Task: estimate the r2SCAN+rVV10 with HSE06 band edges result for N on Se's site in δ-GaSe (P63mc) (site 2b at 1/3 2/3 0.61, in the growth that favours it most).
Answer: E_form (EF at midgap) 1.51 eV

Q: What does r2SCAN with HSE06 band edges give for Sn on In's site in RuIn3 (P42/mnm) (site 8j at 0.34 0.34 0.26, in the growth that favours it most)?
A: The E_form (EF at midgap) is -0.05 eV.

Task: estimate the r2SCAN+rVV10 with HSE06 band edges result for Li on Mg's site in MgZnSe2 (Pmn21) (in the growth that favours it most) (remark: further charges may be stable).
Answer: E_form (EF at midgap) 0.08 eV

Q: What does r2SCAN with HSE06 band edges give for a S-on-Zn antisite defect (SZn) in Zn3BeS4 (zinc beryllium sulfide) (I-42m) (Wyckoff position 4d (0, 0.5, 0.25), growth conditions most favorable for the defect)?
A: The E_form (EF at midgap) is 2.49 eV.